Calculations on Co<sub>4</sub>Al<sub>5</sub>Si (No. 12) with r²SCAN yield a density of 5.11 g/cm³, an energy above competing phases of 99 meV/atom, a cohesive energy of 4.53 eV/atom and a states at Fermi level of 0.54 per eV per atom.
Calculations on LuNb<sub>4</sub>Se<sub>8</sub> (No. 194) with r²SCAN+rVV10 yield a density of 6.74 g/cm³, an energy above competing phases of -8 meV/atom, a cohesive energy of 5.36 eV/atom and a states at Fermi level of 0.32 per eV per atom.
With r²SCAN+rVV10, we obtain for BaBi<sub>2</sub>V<sub>4</sub>O<sub>16</sub> (No. 147) a density of 4.87 g/cm³, an energy above competing phases of 170 meV/atom and a cohesive energy of 5.25 eV/atom.
With r²SCAN, we obtain for VRhIr2Pt2 (C2/m) a density of 18.04 g/cm³, an energy above competing phases of 45 meV/atom, a cohesive energy of 6.31 eV/atom and a states at Fermi level of 0.72 per eV per atom.
With r²SCAN, we obtain for RuSO4 (Cmcm) a density of 4.82 g/cm³, an energy above competing phases of 167 meV/atom and a cohesive energy of 4.44 eV/atom.
With r²SCAN, we obtain for BaSb<sub>2</sub>O<sub>4</sub> (No. 12) a density of 4.87 g/cm³, an energy above competing phases of -7 meV/atom and a cohesive energy of 4.60 eV/atom.
With HSE06, we obtain for Ba<sub>16</sub>Sr<sub>7</sub>CuU<sub>8</sub>O<sub>48</sub> (No. 2) a density of 6.76 g/cm³ and an energy above competing phases of 17 meV/atom.
With r²SCAN+rVV10, we obtain for Rh2TaVO8 (Imm2) a density of 7.41 g/cm³, an energy above competing phases of 22 meV/atom and a cohesive energy of 6.02 eV/atom.
Calculations on MnNi<sub>2</sub>CdSn (No. 156) with r²SCAN yield a density of 8.25 g/cm³, an energy above competing phases of 90 meV/atom, a cohesive energy of 3.48 eV/atom and a states at Fermi level of 0.40 per eV per atom.
With r²SCAN, we obtain for MgPt<sub>2</sub>O<sub>4</sub>(OH)<sub>2</sub> (No. 176) a density of 4.79 g/cm³, an energy above competing phases of 74 meV/atom and a cohesive energy of 4.31 eV/atom.
With r²SCAN, we obtain for FrTi3O6 (P21/m) a density of 5.00 g/cm³, an energy above competing phases of 13 meV/atom and a states at Fermi level of 0.25 per eV per atom.
With r²SCAN, we obtain for ZrPtGe (No. 62) a density of 11.60 g/cm³, an energy above competing phases of 60 meV/atom, a cohesive energy of 6.14 eV/atom and a states at Fermi level of 0.07 per eV per atom.
With r²SCAN, we obtain for Os<sub>3</sub>Ga<sub>2</sub>As<sub>5</sub> (No. 139) a density of 10.89 g/cm³, a cohesive energy of 4.55 eV/atom and a states at Fermi level of 0.086 per eV per atom.
Calculations on Cu<sub>5</sub>O<sub>4</sub>(O<sub>2</sub>) (No. 2) with r²SCAN+U+rVV10 yield a density of 6.41 g/cm³ and an energy above competing phases of 103 meV/atom.
Experiment gives CuAl (C2/m) a density of 5.31 g/cm³ (η). With r²SCAN, we obtain for eta2-CuAl a density of 5.49 g/cm³, an energy above competing phases of -13 meV/atom, a cohesive energy of 3.98 eV/atom and a states at Fermi level of 0.19 per eV per atom.
Calculations on ScNiC<sub>2</sub> (No. 129) with r²SCAN yield a density of 5.22 g/cm³, an energy above competing phases of 18 meV/atom, a cohesive energy of 6.34 eV/atom and a states at Fermi level of 0.42 per eV per atom.
With r²SCAN, we obtain for Sn<sub>9</sub>As<sub>6</sub>OS<sub>2</sub> (No. 157) a density of 6.19 g/cm³, an energy above competing phases of 147 meV/atom, a cohesive energy of 3.24 eV/atom and a states at Fermi level of 0.34 per eV per atom.
Calculations on Sc<sub>8</sub>ThN<sub>9</sub> (No. 139) with r²SCAN yield a density of 5.41 g/cm³, an energy above competing phases of 75 meV/atom, a cohesive energy of 6.57 eV/atom and a states at Fermi level of 0.11 per eV per atom.
Calculations on Be<sub>8</sub>PbGe<sub>7</sub>P<sub>16</sub> (No. 81) with r²SCAN yield a density of 3.72 g/cm³, an energy above competing phases of 37 meV/atom and a cohesive energy of 3.88 eV/atom.
Calculations on In<sub>2</sub>SeS<sub>2</sub> (No. 9) with r²SCAN+rVV10 yield a density of 4.59 g/cm³, an energy above competing phases of 46 meV/atom and a cohesive energy of 3.52 eV/atom.
Calculations on TlYCdS<sub>3</sub> (No. 63) with r²SCAN yield a density of 5.33 g/cm³, an energy above competing phases of 89 meV/atom and a cohesive energy of 4.03 eV/atom.
Calculations on In<sub>9</sub>B<sub>28</sub>N<sub>37</sub> (No. 143) with r²SCAN yield a density of 3.70 g/cm³, an energy above competing phases of 68 meV/atom and a cohesive energy of 6.03 eV/atom.
With r²SCAN, we obtain for ScGe (P63/mmc) a density of 4.66 g/cm³, an energy above competing phases of 74 meV/atom, a cohesive energy of 4.77 eV/atom and a states at Fermi level of 0.30 per eV per atom.
With r²SCAN+rVV10, we obtain for CsTaO3 (P4mm) a density of 6.79 g/cm³ and a cohesive energy of 6.38 eV/atom.
With r²SCAN, we obtain for DyFeSi (P4/nmm) a density of 7.58 g/cm³, an energy above competing phases of 48 meV/atom and a states at Fermi level of 0.81 per eV per atom.
With r²SCAN+rVV10, we obtain for Li<sub>4</sub>AgI<sub>5</sub> (No. 82) a density of 3.94 g/cm³, an energy above competing phases of 7 meV/atom and a cohesive energy of 2.83 eV/atom.
With r²SCAN, we obtain for CuAl<sub>3</sub> (No. 123) a density of 4.11 g/cm³, an energy above competing phases of 64 meV/atom, a cohesive energy of 3.76 eV/atom and a states at Fermi level of 0.29 per eV per atom.
With r²SCAN+rVV10, we obtain for Ag<sub>2</sub>ZnSnTe<sub>4</sub> (No. 121) a density of 5.97 g/cm³, an energy above competing phases of 35 meV/atom, a cohesive energy of 2.88 eV/atom and a states at Fermi level of 0.01 per eV per atom.
Calculations on Al<sub>2</sub>Si<sub>34</sub>C<sub>35</sub>O (No. 38) with HSEsol yield a density of 3.26 g/cm³ and an energy above competing phases of 29 meV/atom.
Calculations on Hf2Te (I4/mmm) with r²SCAN yield a density of 12.26 g/cm³, a cohesive energy of 5.37 eV/atom and a states at Fermi level of 0.425 per eV per atom.
Calculations on ordered MgTe<sub>0.5</sub>S<sub>0.5</sub> (No. 33) with r²SCAN+rVV10 yield a density of 3.16 g/cm³, an energy above competing phases of 45 meV/atom and a cohesive energy of 3.61 eV/atom.
As measured, MgSO4 (orthorhombic) has a density of 2.93 g/cm³. As measured, MgSO4 (phase not stated) has a cohesive energy of 2708.1 kJ/mol (298.15 K, atomisation enthalpy at 298 K). Calculations on MgSO<sub>4</sub> (No. 88) with r²SCAN yield a density of 2.91 g/cm³, an energy above competing phases of 131 meV/atom and a cohesive energy of 4.66 eV/atom.